{"compound": "SrPS4", "space_group": "P-1", "method": "r2SCAN+rVV10", "stiffness coefficient c44 [GPa]": 14.8, "stiffness coefficient c55 [GPa]": 11.1, "stiffness coefficient c66 [GPa]": 12.1, "stiffness coefficient c14 [GPa]": -2.9, "stiffness coefficient c15 [GPa]": -0.3, "stiffness coefficient c16 [GPa]": 7.6}
{"compound": "YMgPd2Ga2", "space_group": "P-3m1", "method": "r2SCAN", "stiffness coefficient c11 [GPa]": 185, "stiffness coefficient c12 [GPa]": 95.4, "stiffness coefficient c13 [GPa]": 64.6, "stiffness coefficient c33 [GPa]": 112, "stiffness coefficient c44 [GPa]": 27.8, "stiffness coefficient c14 [GPa]": 14.9}
{"compound": "AcZrAsO2", "space_group": "Cmcm", "method": "r2SCAN", "stiffness coefficient c11 [GPa]": 196, "stiffness coefficient c12 [GPa]": 67.0, "stiffness coefficient c13 [GPa]": 93.4, "stiffness coefficient c22 [GPa]": 238, "stiffness coefficient c23 [GPa]": 67.2, "stiffness coefficient c33 [GPa]": 196}
{"compound": "Ca4Y3S8", "space_group": "C2/m", "method": "r2SCAN", "stiffness coefficient c44 [GPa]": 33.5, "stiffness coefficient c55 [GPa]": 35.6, "stiffness coefficient c66 [GPa]": 36.3, "stiffness coefficient c15 [GPa]": -2.4, "stiffness coefficient c25 [GPa]": 0.4, "stiffness coefficient c35 [GPa]": -2.1}